First-principles data

formula, symmetry, case, theory, remark, result, expt.
Ta3W5, Pmmm, -, optB88-vdW, -, formation energy -0.09 eV/atom, -
rock-salt CdO, -, "(110) face, 11.8 Å film", PBE+D3, -, calculated bandgap energy 0.00 eV, "bulk CdO (Fm-3m): optical gap = 2.1 eV (mostly optical gaps, may exceed electronic gap)"
anhydrite (CaSO4), -, "(001) face, 14.0 Å film", DFT (r2SCAN), -, EA 1.09 eV, -
Zn6Se3TeS2, P2, -, DFT (r2SCAN), -, Γ-point frequency of the computational cell's topmost phonon branch 286.2 1/cm; mixing energy relative to Zn2SeTe and Zn2SeS in the P2 structure 15.27 meV atom⁻¹, -
FeSe, P4/nmm, -, revPBE, doubtful, density of states N(E) averaged over approximately EF ± 0.2 eV 0.758 states/eV per atom; average band velocity magnitude at EF 2.492 10⁵ m/s, -
rhombohedral MoS2, -, -, rev-vdW-DF2, -, calculated smallest valence-to-conduction band gap at the same k-point 1.732 eV, -
ZnGaAlO4, Imma, "lithium dopant on a zinc site, 1 in 4", DFT-PBEsol, -, unit-cell parameter a 5.749 Å; cell parameter along the b axis 5.848 Å; unit-cell parameter c 8.237 Å; average distance from the dopant site to its 4 nearest neighbors 1.969 Å; change in cell volume per atom -0.507 %, -
In2GaP2As, Imm2, "(010) face, 8.3 Å film", PBEsol+D3, -, valence band maximum below the vacuum level 5.05 eV, -